Computed values

RbIrS2 [#164] by r²SCAN => electron effective mass 0.45 m_e
Hf2Pd2GaBi [#115] by BLYP => volume 22.2 Å³/atom
PbFI, free-standing 2D crystal by GW (G0W0 from r2SCAN) => calculated smallest direct gap 4.452 eV
MnFeGe2 [P4/mmm], on the lattice of MnFeSi2 by OFR2 => magnetic moment 0.13 μB/atom
LiSr2AuO4 [#123], -1% equibiaxial strain in (001) by TASK => hole mass (harmonic mean over directions) 1.322 m_e
Fe2In3 [#164], +2% (0001) biaxial strain, out-of-plane dimension fixed by GGA-PBEsol => magnetic moment 0.89 μB/atom
Sn3Ge4Si3 [Imm2], -0.75% biaxial strain in the (001) plane by HSE => lattice constant a 4.122 Å, lattice constant b 4.122 Å, lattice constant c 29.56 Å, density 4.834 g/cm³, mean distance to the nearest neighbour 2.518 Å, shortest distance from Si to its first shell of neighbours 2.452 Å
Fe6CoPt2Ni [#99] by GGA-PBEsol => density of states within about 0.2 eV of the Fermi level 0.845 states/eV per atom, spin polarisation near the Fermi level -46.41 %, largest spin moment on one atom 2.900 μB
rock-salt CoN by RPA@r2SCAN => formation energy 0.49 eV/atom
Cu2HfP2 [#164], -1.5% (0001) biaxial strain, out-of-plane dimension fixed by r²SCAN => calculated band gap 0.00 eV
HfZr2S6 [#164] by r²SCAN (remark: doubtful: the gap is so narrow that the bands may be inverted) => electron effective mass 0.57 m_e
CoMnNi4 [#6] by PBEsol+DMFT => largest lasting moment of a d shell in the paramagnet 3.095 μB, largest instantaneous moment of a d shell 3.366 μB
GeSiO4 [P-421m], +0.8% biaxial strain in the (100) plane by GGA-PBEsol => lattice constant c 5.625 Å, density 5.247 g/cm³, mean distance to the nearest neighbour 1.803 Å, shortest distance from O to its first shell of neighbours 1.786 Å, longest distance from O to its first shell of neighbours 1.892 Å, strain normal to the (100) plane -0.794 %
K2UO4 [#65] by r2SCAN50 => calculated band gap 7.73 eV
Ca2Si3O8 [#12], keeping the Ca2Ge3O8 lattice by DD-RSH-CAM => calculated smallest direct gap 7.683 eV
Co5PdAl6 [Cmmm] by r²SCAN => formation energy -0.60 eV/atom